DFT results

Compound, Symmetry, System, Functional, Remark, Result
"loss of one H atom from adsorbed CHCOH to the Ru(0001) surface, leaving CCOH* and H*", -, -, optB88-vdW//rev-vdW-DF2, not checked against measurements, reaction energy with each species adsorbed separately 0.07 eV
α-cristobalite SiO2(101) surface with a coverage of 4.9 F/nm², -, "etch step (*O)2SiF2 + H2O(g) → (*O)SiF2(OH) + *OH (H2O breaking the Si-O back bond; once the site has reacted with 1 HF), supercell cross-section 1.63 nm²", r2SCAN+rVV10, -, Si-O distance at the transition state (a bond that the reaction forms) 1.75 Å; O-H distance at the transition state (a bond that the reaction forms) 1.21 Å; scissile O–H bond length in the transition structure 1.21 Å; scissile Si–O bond length in the transition structure 1.90 Å; lower limit of the transition-state imaginary vibrational frequency 985 cm⁻¹
amorphous HfO2 with 6.7 OH/nm², -, "reaction O-H* + SnCl4 → O-SnCl3* + HCl, 1.19 nm² surface unit cell, gas-phase pressure of 10 Pa", transition-state theory on ωB97M-V//r2SCAN+rVV10, r2SCAN+rVV10 missed its lab check on sticking probabilities; a lower path may exist; one patch of a glass that a learned potential made; the saddle may be that of another motion, "log₁₀ of the net reaction rate per surface site (s⁻¹) at 150 °C, side reactions ignored -3.8; log₁₀ of the net reaction rate per surface site (s⁻¹) at 250 °C, side reactions ignored -0.5; log₁₀ of the net reaction rate per surface site (s⁻¹) at 350 °C, side reactions ignored 1.8; log₁₀ of the net reaction rate per surface site (s⁻¹) at 450 °C, side reactions ignored 3.3"
amorphous InGaO_x (In/Ga = 1/1), -, "O atom (bonded to 1 In and 2 Ga; 3.26 Å from the defect) at interstitial H (charge +1; as a hydroxyl; nearest metals Ga at 2.4 Å, In at 2.6 Å, Ga at 2.9 Å, In at 3.0 Å and In at 3.2 Å)", r²SCAN, such values missed their lab check; a learned potential made the glass, ¹⁷O NMR quadrupolar coupling parameter C_Q 3.92 MHz; EFG asymmetry parameter η 0.61
AlH2Cp adsorbed on Al/Ir-terminated IrAl(110), -, -, rev-vdW-DF2, a bond is so stretched that an adsorbate may be little more than its pieces, nearest surface Ir distance from adsorbate Al 2.47 Å; shortest adsorbate-surface Al-Al bond length 2.60 Å; nearest surface Ir distance from adsorbate C 2.22 Å; nearest surface Al distance from adsorbate C 2.31 Å; nearest surface Ir distance from adsorbate H 1.65 Å; maximum C–C bond distance in the adsorbate 1.52 Å
the reaction CH3C(CH)OH* → CH3C(C)OH* + H* on Rh(211), -, -, harmonic transition-state theory on r2SCAN+rVV10//rev-vdW-DF2, the same calculation in rev-vdW-DF2 missed its lab check on barriers; the slab's lower magnetic state isn't used, "log10 of the rate constant of the forward reaction in s⁻¹ at 200 °C 9.2; log10 of the rate constant of the forward reaction in s⁻¹ at 300 °C 9.9; log10 of the rate constant of the forward reaction in s⁻¹ at 400 °C 10.4; 300 °C reverse rate constant per site at unit coverages, log10(k/s⁻¹) 4.8"
a-InGaZnO4 (cooling rate 3 K/ps), -, "O atom (bonded to 1 In, 1 Ga and 1 Zn; 3.63 Å from the defect) at interstitial H (charge -1; as a hydroxyl; nearest metals Ga at 2.5 Å, Zn at 2.5 Å, In at 2.6 Å, In at 2.6 Å and Zn at 3.3 Å)", r²SCAN, "such values missed their lab check; a learned potential made the glass; it may ionize in a larger cell; metals trap two of the electrons, and in HSE06 such forms are almost never as stable as charge +1", ¹⁷O NMR quadrupolar coupling parameter C_Q 4.98 MHz; EFG asymmetry parameter η 0.26
Si, Fd-3m, "Te substituting for Si at the Lomer dislocation, Burgers vector 1/2⟨110⟩, line along ⟨110⟩, glide plane (001), core structure: 5/7 ring, one defect per 15.4 Å of line", HSE06 on r2SCAN geometries, not checked against measurements; the crystal between the cell's cores is strongly sheared, "ground-state charge of the core-segregated defect with EF at the middle of the band gap 1 e; equilibrium charge state q in the bulk for EF = E_VBM + Eg/2 2 e; +1/0 charge-state transition energy at the dislocation core, referenced to the bulk valence band edge 0.65 eV; bulk defect level (+2/+1) above Ev 0.76 eV; bulk defect level (+1/0) above Ev 1.03 eV"
"wurtzite AlN alloyed with Ca and Zr at 16.7% and 16.7% of the cation sites, respectively", -, "unstressed, one Al32Ca8Zr8N48 SQS, uniform polarity inversion across the flat-layer hexagonal state", r2SCAN+rVV10, not checked against measurements, "ferroelectric switching barrier 165.2 meV per formula unit; end-point energy difference of the switching path (final minus initial) at fixed dopant arrangement -16.9 meV per formula unit; ferroelectric polarization Ps along c, half of the total reversal 2P_s 111.0 μC cm⁻²"
single Ag adatom on a free-standing pristine 1T-PtS2 monolayer, -, at the highest point of the minimum-energy path through the sheet, r2SCAN+rVV10, "the highest hop lies on one face, not in the crossing", normal distance to the central plane of the 2D layer 1.67 Å; q_Bader(Ag) 0.39 e; Hirshfeld magnetic moment of Ag 0.04 Bohr magnetons; net magnetic moment (spin) 1 Bohr magnetons; minimum Ag–S separation 2.38 Å; minimum Ag–Pt separation 2.60 Å
"loss of one H atom from adsorbed BHN(CH3)2 to the Mo(321) surface, leaving BN(CH3)2* and H*", -, -, rev-vdW-DF2, not checked against measurements, reaction energy with each species adsorbed separately -0.38 eV
gas-phase dissociative electron attachment e⁻ + IrCp(C2H4) → IrCp⁻ + C2H4, -, -, r2SCAN-D4//ωB97X-D3(BJ), not checked against measurements, minimum energy thermochemically required for the reaction at 0 K 1.79 eV
amorphous 3:1:1 indium-gallium-zinc oxide, -, "O atom (bonded to 4 In; 3.57 Å from the defect) at interstitial H (charge +1; as a hydroxyl; nearest metals In at 2.6 Å, In at 2.6 Å, In at 2.8 Å, In at 2.9 Å and In at 3.1 Å)", r²SCAN, "not checked against measurements; a learned potential made the glass; without the cell's charged background, about 0.2 eV higher per unit of positive charge; with the core hole its sign may differ", initial-state oxygen 1s core-electron binding energy minus its mean value in the film without defects 0.44 eV; initial-state oxygen 1s core-electron binding energy minus that of the same atom without the defect 0.28 eV
Al(Me-amd)I adsorbed on Al/Sc-terminated Al3Sc(111), -, "Me-amd: N,N'-dimethylacetamidinate", rev-vdW-DF2, -, shortest adsorbate-surface Al-Al bond length 2.75 Å; nearest surface Sc distance from adsorbate Al 3.03 Å; nearest surface Sc distance from adsorbate I 3.07 Å; max. Al-N bond length (adsorbate) 1.94 Å; max. C-N bond length (adsorbate) 1.44 Å; intramolecular Al–C bond length of the adsorbed species 2.35 Å
surface reaction SiI2CH2CHCH2(a) → CH2CHCH2(a) + SiI2(a) on Si-terminated MnP-structured RhSi(011) (axes b < a < c), -, -, harmonic transition-state theory on r2SCAN+rVV10//rev-vdW-DF2, "the same calculation in rev-vdW-DF2 missed its lab check on barriers; the barrier may be far too high, as the path may not begin at the reactant's lowest pose", "log10 of the rate constant of the forward reaction in s⁻¹ at 200 °C 5.8; log10 of the rate constant of the forward reaction in s⁻¹ at 300 °C 7.3; log10 of the rate constant of the forward reaction in s⁻¹ at 400 °C 8.3; 300 °C reverse rate constant per site at unit coverages, log10(k/s⁻¹) 5.3"
isolated system of one neutral sodium atom and one neutral bismuth atom, -, "unrestricted formalism, lowest electronic state obtained", scalar-relativistic ωB97M-V, unlike r2SCAN's, net number of unpaired electrons at 1.6 Å 0.00